Calculated properties

Crystal; Symmetry; Theory; Electron effective mass m* [m0]
K4H4SeS3; P1, triclinic; r2SCAN; 0.50
cesium gold copper selenide Cs2AuCuSe2; C2/m, monoclinic; PBEsol; 0.34